Crystal; Case; Functional; Remark; Result
pristine NiSi(010) in the Pnma setting with b as the smallest lattice parameter; "surface Ni atom (bonded to 4 Si, and to N and Ta of the adsorbate; 0.4 Å above the adsorbate-free surface's top heavy atom) beside reacted Ta(NMe2)5 (split into C8H24N4Ta (on Ni and Si) and C2H6N (on Ni and Si)), coverage = 0.44/nm2"; r²SCAN ΔSCF on r²SCAN+rVV10 geometries; "its lab check passed, but had no case like this; the thin slab distorts; the surface is metastable, as it has a lower form; other products may be lower"; "ΔEB(Ni 2p3/2) relative to the substrate line -0.56 eV; ΔBE_initial(Ni 2p3/2) vs. substrate peak -0.47 eV; Ni 2p3/2 XPS shift due to final-state effects, measured from the substrate's own peak -0.09 eV"
zircon-type hafnium orthosilicate; substitutional vanadium on the hafnium site, charge -2, spin 3/2, about C2v symmetry, nucleus: O with 1 Si at 1.60 Å, 1 Hf at 2.16 Å and 1 V at 2.22 Å, 2.22 Å from the atom with the most spin, mean of 2 alike; HSE06 hybrid DFT; -; "¹⁷O HFC principal value Aii (lowest in magnitude) -4.75 MHz; oxygen-17 hyperfine interaction tensor eigenvalue with the middle absolute value -5.62 MHz; ¹⁷O principal hyperfine coupling constant (largest in magnitude) -6.98 MHz; core correction A1c to the ¹⁷O Fermi-contact hyperfine coupling 0.03 MHz"
CH3C* dissociation to CH2C* + H* at the (100) surface of rhodium; -; RPBE//rev-vdW-DF2; not checked against measurements; ΔrE for separately adsorbed species 0.30 eV
the aqueous cleavage of the Si-Br bond of Si(SiH3)3-Br (a cluster model of silicon after a halogen's etch) by acid hydrolysis with H3O⁺; 2 further explicit waters, etchant at 1 mol/L, associative path; ωB97M-V/C-PCM//B3LYP-D4; "this method missed its lab check; no saddle was found, so a constrained structure stands in for it; probably too high, as the hydronium must stay beside the bond"; Gibbs energy of the Si–Br cleavage transition state (TS2) at 25 °C measured from the reactants at infinite separation 89.9 kJ/mol